r2SCAN gives Ba3GeO5 (I4/mcm) (no spin) a formation energy of -2.7 eV/atom.

r2SCAN gives BaFeAlTe4 (Imm2) a magnetic moment of 0.0 μB/atom.

r2SCAN gives KSi2O4Cl (R-3m) a volume of 21 Å³/atom.

PBE predicts that sodium gadolinium fluoride (I41/a) has a calculated band gap of 4.4 eV.

HSE06 predicts that InCdKP2 (I-4m2) has a calculated band gap of 1.0 eV.

In experiments on ZrB (Fm-3m), the density is 6.7 g/cm³ (cubic, theoretical density). PBE gives cubic zirconium monoboride a density of 5.75 g/cm³, an energy above competing phases of 372 meV/atom, a cohesive energy of 6.61 eV/atom and a states at Fermi level of 0.59 per eV per atom.

r²SCAN+rVV10 gives NbOBr2Cl (C2) a magnetic moment of 0.0 μB/atom.

PBE gives MnAg3O4 (P-43n) a magnetic moment of 0.0 μB/atom.

r2SCAN predicts that Ba2CrWO6 (Fm-3m) has a formation energy of -2.8 eV/atom.

PBE predicts that TbOBr (P4/nmm) has a formation energy of -2.9 eV/atom.

PBE predicts that ordered Cs0.5Rb0.5Au (I41/amd) has a volume of 48 Å³/atom.

r²SCAN+U gives V2LiF6 (R3) a largest atomic moment of 2.15 μB, a magnetisation of 0.55 T and a lead of parallel spins over the best other order of 3 meV per magnetic atom.